Ba2HfZrO6 [Fm-3m], -0.5% biaxial strain in the (001) plane
functional: DFT-PBEsol
density: 7.374 g/cm³
mean distance to the nearest neighbour: 2.245 Å
shortest distance from Zr to its first shell of neighbours: 2.086 Å
longest distance from Zr to its first shell of neighbours: 2.103 Å
strain normal to the (001) plane: 0.257 %

LaO$_{6}$Sn$_{2}$Ta [C2/m]
functional: DFT-PBE
density: 6.785 g/cm³
mean distance to the nearest neighbour: 2.098 Å
lattice constant a: 9.986 Å
lattice constant b: 5.778 Å
lattice constant c: 6.641 Å
β of the conventional cell: 123.4 °

O$_{3}$Sc$_{2}$ [R-3c]
functional: DFT-r2SCAN
density: 3.923 g/cm³
mean distance to the nearest neighbour: 2.065 Å
lattice constant a: 5.333 Å
lattice constant c: 14.22 Å
shortest distance from Sc to another atom: 2.065 Å
experiment: O3Sc2 (body-centred cubic, Ia-3): density = 3.864 g/cm³

Ge$_{3}$Ni$_{2}$Pt$_{2}$Si [Pm]
functional: DFT-PBEsol
density: 10.94 g/cm³
mean distance to the nearest neighbour: 2.377 Å
lattice constant a: 5.473 Å
lattice constant b: 3.521 Å
lattice constant c: 5.939 Å
β of the conventional cell: 90.26 °

Co$_{2}$FeNi [P4/mmm]
functional: DFT (LDA)
density: 9.512 g/cm³
mean distance to the nearest neighbour: 2.428 Å
lattice constant a: 3.440 Å
lattice constant c: 3.429 Å
mean distance from the Co site to its 12 nearest neighbours: 2.430 Å

CrMo$_{4}$N$_{6}$V [P3m1]
functional: DFT-PBE
density: 8.272 g/cm³
mean distance to the nearest neighbour: 2.122 Å
lattice constant a: 2.824 Å
lattice constant c: 16.59 Å
mean distance from the V site to its 6 nearest neighbours: 2.075 Å

GePb$_{7}$Sn$_{2}$ [Imm2]
functional: DFT-r2SCAN
density: 7.584 g/cm³
mean distance to the nearest neighbour: 2.902 Å
lattice constant a: 4.732 Å
lattice constant b: 4.768 Å
lattice constant c: 34.16 Å
mean distance from the Pb site to its 4 nearest neighbours: 2.962 Å

O$_{6}$STiY [P312]
functional: DFT-PBE
density: 4.269 g/cm³
mean distance to the nearest neighbour: 1.854 Å
lattice constant a: 4.974 Å
lattice constant c: 4.808 Å
mean distance from the Y site to its 6 nearest neighbours: 2.310 Å

Ir$_{3}$O$_{6}$V [R3]
functional: DFT-PBEsol
density: 11.32 g/cm³
mean distance to the nearest neighbour: 2.025 Å
lattice constant a: 5.192 Å
lattice constant c: 13.64 Å
mean distance from the Ir site to its 6 nearest neighbours: 2.064 Å

Ge$_{2}$NbSb [R3m]
functional: DFT-PBEsol
density: 7.432 g/cm³
mean distance to the nearest neighbour: 2.634 Å
lattice constant a: 3.658 Å
lattice constant c: 20.81 Å
mean distance from the Nb site to its 7 nearest neighbours: 2.763 Å

ordered GeS$_{1.5}$Se$_{0.5}$ [P3m1]
functional: PBE+D3(BJ)
density: 4.428 g/cm³
mean distance to the nearest neighbour: 2.446 Å
lattice constant a: 3.462 Å
lattice constant c: 11.58 Å
mean distance from the Ge site to its 6 nearest neighbours: 2.454 Å

perovskite KNiF3 [Pm-3m]
functional: DFT-PBEsol
remark: doubtful
density: 4.171 g/cm³
mean distance to the nearest neighbour: 2.139 Å
lattice constant a: 3.950 Å
mean distance from the Ni site to its 6 nearest neighbours: 1.975 Å
experiment: density = 3.986 g/cm³ (cubic perovskite, 298 K, X-ray density), a = 4.013 Å (perovskite, cubic or pseudocubic cell)

Bi [Pmma], P2/m starting geometry
functional: DFT-PBEsol
density: 10.44 g/cm³
mean distance to the nearest neighbour: 3.216 Å
lattice constant a: 6.342 Å
lattice constant b: 3.221 Å
lattice constant c: 3.255 Å
shortest distance from Bi to another atom: 3.216 Å
experiment: Bi (R-3m): density = 9.7 g/cm³

Al$_{4}$MgO$_{8}$Zn [F-43m], biaxially strained by +2.25% in the (001) plane
functional: DFT-PBE
density: 3.886 g/cm³
mean distance to the nearest neighbour: 1.927 Å
shortest distance from O to its first shell of neighbours: 1.916 Å
longest distance from O to its first shell of neighbours: 1.990 Å
strain normal to the (001) plane: -2.440 %

Al$_{3}$N$_{2}$W [Imm2]
functional: DFT-r2SCAN
density: 7.141 g/cm³
mean distance to the nearest neighbour: 1.955 Å
lattice constant a: 3.795 Å
lattice constant b: 4.451 Å
lattice constant c: 8.062 Å
mean distance from the Al site to its 3 nearest neighbours: 2.010 Å

cubic AlLaO$_{3}$
functional: DFT-PBE
density: 6.374 g/cm³
mean distance to the nearest neighbour: 2.068 Å
lattice constant a: 3.819 Å
mean distance from the Al site to its 6 nearest neighbours: 1.910 Å
experiment: a = 3.791 Å (cubic perovskite); AlLaO3 (pseudocubic perovskite, R-3c): density = 6.51 g/cm³ (single crystal, 298 K)

TiCoPtCu [Pmmm]
functional: DFT-PBEsol
density: 11.98 g/cm³
mean distance to the nearest neighbour: 2.553 Å
lattice constant a: 3.512 Å
lattice constant b: 3.708 Å
lattice constant c: 3.890 Å
mean distance from the Cu site to its 12 nearest neighbours: 2.620 Å

CaO$_{3}$Ti [R3m]
functional: DFT-PBEsol
density: 3.928 g/cm³
mean distance to the nearest neighbour: 1.972 Å
lattice constant a: 5.428 Å
lattice constant c: 6.758 Å
mean distance from the Ca site to its 12 nearest neighbours: 2.744 Å
experiment: CaO3Ti (perovskite, Pnma): density = 4020 kg/m³

BiNi$_{3}$Si$_{5}$ [P3m1]
functional: DFT-PBEsol
density: 6.435 g/cm³
mean distance to the nearest neighbour: 2.336 Å
lattice constant a: 3.812 Å
lattice constant c: 10.78 Å
mean distance from the Bi site to its 10 nearest neighbours: 3.034 Å

AgF$_{5}$Li$_{4}$ [I4/mmm]
functional: DFT-PBE
density: 3.454 g/cm³
mean distance to the nearest neighbour: 1.965 Å
lattice constant a: 3.185 Å
lattice constant c: 21.86 Å
mean distance from the F site to its 6 nearest neighbours: 2.230 Å

Zn6Se5Te [R3]
functional: DFT (LDA)
density: 5.613 g/cm³
mean distance to the nearest neighbour: 2.431 Å
lattice constant a: 6.903 Å
lattice constant c: 19.67 Å
mean distance from the Zn site to its 4 nearest neighbours: 2.448 Å

O$_{6}$Sn$_{2}$TiZr [P4mm]
functional: DFT-PBEsol
density: 5.840 g/cm³
mean distance to the nearest neighbour: 1.995 Å
lattice constant a: 5.543 Å
lattice constant c: 4.372 Å
shortest distance from Sn to another atom: 2.384 Å

WTaSe2Te2 [P-6m2]
functional: rev-vdW-DF2
density: 9.101 g/cm³
mean distance to the nearest neighbour: 2.673 Å
lattice constant a: 3.487 Å
lattice constant c: 13.48 Å
mean distance from the Ta site to its 6 nearest neighbours: 2.615 Å

Mg3HgS4 [P3m1]
functional: DFT-r2SCAN
density: 3.556 g/cm³
mean distance to the nearest neighbour: 2.465 Å
lattice constant a: 4.065 Å
lattice constant c: 13.11 Å
mean distance from the Mg site to its 4 nearest neighbours: 2.458 Å